Simulation summary

[DFT-r2SCAN] hexagonal MnN5Sr6 [P6_3/mcm]: E_f = -0.8 eV/atom
[r2SCAN+U] orthorhombic F8FeNa5 [Cmmm]: E_f = -2.9 eV/atom